DFT results

Within PBEsol, FeIr3 (space group Pm-3m) (remark: doubtful) is found to have a magnetocrystalline anisotropy energy (MAE, easy axis positive) of -1.414 meV per atom and a Ku of -16.93 MJ/m³.
Within rVV10, tetragonal CoIr4Zn (space group P4/mmm, tetragonal) (remark: doubtful) is found to have a magnetocrystalline anisotropy energy (MAE, easy axis positive) of 0.234 meV per atom and a Ku of 2.636 MJ/m³.
Within PBEsol, L12 FePt3 (under biaxial strain of -0.8% in the (001) plane) (remark: not the ground state; doubtful) is found to have a magnetocrystalline anisotropy energy (MAE, easy axis positive) of 0.127 meV per atom and an orbital magnetic moment of the most magnetic element of 0.079 Bohr magnetons.
rhombohedral MnNi2Al4 (space group R-3m, rhombohedral) (cell parameters taken from MnPt2Al4) was studied in PBEsol (remark: doubtful), where its magnetocrystalline anisotropy energy (MAE, easy axis positive) equals -0.032 meV per atom and its Ku equals -0.344 MJ/m³.
Within LDA, cubic Fe3Al (space group Fm-3m, cubic) (uniaxial [111] strain of -1.2%) (remark: doubtful) is found to have a magnetocrystalline anisotropy energy (MAE, easy axis positive) of 0.007 meV per atom, a Ku of 0.105 MJ/m³, an orbital magnetic moment of the most magnetic element of 0.017 Bohr magnetons, a strain energy of 2.016 meV per atom and a uniaxial stress (tension positive) of -5.376 GPa. In experiments on unstrained Fe3Al (Fe3Al-type ordered, Fm-3m), the magnetic anisotropy constant is -0.019 MJ/m³ (80 K, K1, annealed, ordered).
MnAlPb (space group P4/nmm) was studied in PBEsol (remark: doubtful), where its magnetocrystalline anisotropy energy (MAE, easy axis positive) equals 0.339 meV per atom and its Ku equals 2.991 MJ/m³.
FePt6Cu (space group P4/mmm) was studied in LDA (remark: doubtful), where its magnetocrystalline anisotropy energy (MAE, easy axis positive) equals 0.079 meV per atom and its Ku equals 0.915 MJ/m³.
trigonal Tl2LiMnH6 (space group P-3m1, trigonal) (cell parameters taken from Cs2LiMnH6) was studied in LDA (remark: doubtful), where its magnetocrystalline anisotropy energy (MAE, easy axis positive) equals -0.106 meV per atom and its Ku equals -1.147 MJ/m³.
Within PBEsol, tetragonal FePt2Zn (space group P4/mmm, tetragonal) (under biaxial strain of +2.4% in the (001) plane) (remark: doubtful) is found to have a magnetocrystalline anisotropy energy (MAE, easy axis positive) of -0.214 meV per atom and a Ku of -2.453 MJ/m³.
trigonal PtCo2Pd (space group P3m1, trigonal) (cell parameters taken from FeCo2Pd) was studied in PBEsol (remark: doubtful), where its magnetocrystalline anisotropy energy (MAE, easy axis positive) equals 0.183 meV per atom and its Ku equals 2.468 MJ/m³.
tetragonal MnFe3Co3Pt (space group P4mm, tetragonal) (under biaxial strain of -2% in the (001) plane) was studied in PBEsol (remark: not the ground state; doubtful), where its magnetocrystalline anisotropy energy (MAE, easy axis positive) equals 0.553 meV per atom and its Ku equals 7.775 MJ/m³.
Mn4PdPtNi4 (space group P4/m) was studied in PBEsol (remark: doubtful), where its magnetocrystalline anisotropy energy (MAE, easy axis positive) equals 0.217 meV per atom.